Computed values

r2SCAN gives Ca2CuInO3S [P4/nmm, #129] a mean electron effective mass of 0.27 electron masses.

r2SCAN gives BaAl2Hf2O8 [P-3, #147] (with the lattice vectors of BaAl2Ti2O8) a mean electron effective mass of 0.51 electron masses.

AM05 predicts that Li2BaGeSTeSe2 [Cm, #8] has a mean electron effective mass of 0.37 electron masses.

PBEsol predicts that Ag5Se2Cl [C2/m, #12] (+0.8% isotropic strain within the (001) plane) (remark: doubtful: it relaxed to a cell whose proportions differ from the given one's by over 8%) has a mean electron effective mass of 0.22 electron masses.

r2SCAN predicts that Mg3CdZn3O7 [R3m, #160] has a mean electron effective mass of 0.31 electron masses.

TASK predicts that Sc2InSbO6 [R3, #146] has a mean electron effective mass of 1.87 electron masses.

PBEsol gives InAl2P2Sb [Cm, #8] (remark: doubtful) a mean electron effective mass of 0.35 electron masses.

PBEsol predicts that SrBi2SnO6 [R3, #146] (-1.6% isotropic strain within the (10-10) plane) has a mean electron effective mass of 1.06 electron masses.

r2SCAN+rVV10 gives GeSc4STe6 [P-3m1, #164] (remark: doubtful: the gap is so narrow that the bands may be inverted) a mean electron effective mass of 0.80 electron masses.

BEEF-vdW gives Ga3AlBP5 [R3m, #160] a mean electron effective mass of 0.21 electron masses.

PBEsol predicts that Ag3AuC4N4S4 [P1] has a mean electron effective mass of 0.61 electron masses.

r2SCAN predicts that Ba3MgTa2S9 [P-3m1, #164] has a mean electron effective mass of 0.29 electron masses.